DFT results

A gold substitutional on bismuth in rhombohedral BiFeO<sub>3</sub> (substituted fraction x = 1/8) was studied in r²SCAN+rVV10, where its cell spin magnetic moment equals 0.000 μ_B and its largest on-site spin moment equals 3.879 μ_B.
A silver substitutional on iridium in IrGa<sub>4</sub>Al in I4/mcm, No. 140 (25% Ag-doped) was studied in GGA-PBEsol (remark: doubtful: the k-mesh, or the interpolation on it, may be too coarse), where its density of states N(E) averaged over approximately E<sub>F</sub> ± 0.4 eV equals 0.322 states/eV per atom.